DFT results

crystal; space group; case; functional; directionally averaged hole effective mass (harmonic mean) [m_0]
Hf₂Sn₂S₃Se₅; Cm; 2D form, 1L; r²SCAN+rVV10; 0.341
MgZnSiO₄; Imma; -; DFT (PBEsol); 1.134